Simulation summary

r²SCAN ΔSCF on r²SCAN+rVV10 geometries predicts that a surface Mo atom (bonded to 2 H and 10 Mo; level with the adsorbate-free surface's top heavy atom) beside the adsorbed product of the step H2 → H* + H* (H2 dissociates at a bond to H) on bare Mo(110) (coverage 0.89 per nm²) (remark: the product may have lower forms) has a core-level Mo 3d5/2 binding energy (from the Fermi level, calibrated to one measured line) of 227.80 eV, a core-level Mo 3d5/2 binding-energy shift (relative to the substrate's own line) of -0.09 eV, an initial-state part of the Mo 3d5/2 shift (relative to the substrate's own line) of -0.02 eV and a final-state (screening) part of the Mo 3d5/2 shift (relative to the substrate's own line) of -0.07 eV.